Q: What does rVV10 give for Ga2AlB2N5 (Imm2) (-1.2% biaxial strain in the (001) plane)?
A: The longest Ga bond length in the first coordination shell is 1.945 Å and the ε⊥ (normal to the (001) plane) is 0.862 %.

Q: What does PBE give for monoclinic AlGaIn2O6 (Cm) (under biaxial strain of -0.5% in the (100) plane)?
A: The longest Ga bond length in the first coordination shell is 2.178 Å and the ε⊥ (normal to the (100) plane) is 0.505 %.

Task: estimate the PBEsol result for GaAlB2N4 (Amm2) (+1% uniaxial strain along [100]).
Answer: longest Ga bond length in the first coordination shell 1.892 Å and ⟨ε⊥⟩ -0.164 %

Task: estimate the PBE result for monoclinic Al2Ga3InN6 (Cm) (under biaxial strain of +2% in the (001) plane).
Answer: longest Ga bond length in the first coordination shell 2.044 Å and ε⊥ (normal to the (001) plane) -1.492 %

Q: What does PBE give for Ti4GaAl3 (Pmmm)?
A: The longest Ga bond length in the first coordination shell is 2.828 Å.

Q: What does PBE give for monoclinic AlGa2ScO6 (Cm) (under biaxial strain of -0.75% in the (100) plane)?
A: The longest Ga bond length in the first coordination shell is 2.001 Å and the ε⊥ (normal to the (100) plane) is 0.700 %.

Q: What does PBE give for monoclinic Ga3InO6 (Cm) (under biaxial strain of +1% in the (001) plane)?
A: The longest Ga bond length in the first coordination shell is 2.159 Å and the ε⊥ (normal to the (001) plane) is -0.598 %.

Task: estimate the PBE result for monoclinic AlGaO3 (+3% strain applied along the [010] axis).
Answer: longest Ga bond length in the first coordination shell 2.138 Å and ⟨ε⊥⟩ -0.823 %

Q: What does PBE give for Sc2GaN3 (C2/m) (-3% uniaxial strain along [100])?
A: The longest Ga bond length in the first coordination shell is 2.337 Å and the ⟨ε⊥⟩ is 0.749 %.

Q: What does PBEsol give for monoclinic GaInScN3 (Cm) (under biaxial strain of -1.6% in the (100) plane)?
A: The longest Ga bond length in the first coordination shell is 2.010 Å and the ε⊥ (normal to the (100) plane) is 1.539 %.

Q: What does PBEsol give for InGa2N2Sb (Imm2)?
A: The longest Ga bond length in the first coordination shell is 1.925 Å.

Q: What does PBE give for CrB-type GaNd (under biaxial strain of -1% in the (010) plane)?
A: The longest Ga bond length in the first coordination shell is 2.620 Å and the ε⊥ (normal to the (010) plane) is 0.843 %.

Task: estimate the PBE result for GaAl3O6 (Cm) (-1% biaxial strain in the (100) plane).
Answer: longest Ga bond length in the first coordination shell 2.069 Å and ε⊥ (normal to the (100) plane) 1.113 %

Task: estimate the LDA result for Zn2GaAl3O8 (Cm) (-1.5% biaxial strain in the (010) plane).
Answer: longest Ga bond length in the first coordination shell 1.985 Å and ε⊥ (normal to the (010) plane) 1.612 %

Q: What does PBEsol give for orthorhombic Ga2In2P3As (Pmm2)?
A: The longest Ga bond length in the first coordination shell is 2.467 Å.

Q: What does PBEsol give for monoclinic AlGa3N4 (Cm) (-1.5% strain applied along the [001] axis)?
A: The longest Ga bond length in the first coordination shell is 1.958 Å and the ⟨ε⊥⟩ is 0.375 %.

Q: What does PBEsol give for orthorhombic Al2Ga4P5As (Pmm2)?
A: The longest Ga bond length in the first coordination shell is 2.424 Å.

Q: What does PBE give for monoclinic GaAl3Ta2Sc2Si4 (C2) (under biaxial strain of -2% in the (001) plane)?
A: The longest Ga bond length in the first coordination shell is 3.354 Å and the ε⊥ (normal to the (001) plane) is 1.294 %.

Q: What does PBE give for Mn4GaAlB4 (C2/m) (+1% biaxial strain in the (010) plane)?
A: The longest Ga bond length in the first coordination shell is 2.925 Å and the ε⊥ (normal to the (010) plane) is -0.571 %.

Task: estimate the PBEsol result for monoclinic Al2GaInSc2N6 (C2) (under 4 GPa pressure).
Answer: longest Ga bond length in the first coordination shell 2.286 Å and ΔV/V -1.774 %

Q: What does PBE give for monoclinic Ga4P3N (Cm) (under biaxial strain of +2.4% in the (010) plane)?
A: The longest Ga bond length in the first coordination shell is 2.481 Å and the ε⊥ (normal to the (010) plane) is -1.248 %.

Task: estimate the PBE+D3(BJ) result for monoclinic SbGaSe2Te (Pm) (+1.5% strain applied along the [100] axis).
Answer: longest Ga bond length in the first coordination shell 3.126 Å and ⟨ε⊥⟩ -0.439 %

Q: What does PBE give for orthorhombic GaInSc2N4 (Pmm2) (under biaxial strain of +0.5% in the (001) plane)?
A: The longest Ga bond length in the first coordination shell is 2.289 Å and the ε⊥ (normal to the (001) plane) is -0.267 %.

Q: What does PBEsol give for monoclinic Ga2AlN3 (Cc) (-1.5% strain applied along the [100] axis)?
A: The longest Ga bond length in the first coordination shell is 1.952 Å and the ⟨ε⊥⟩ is 0.387 %.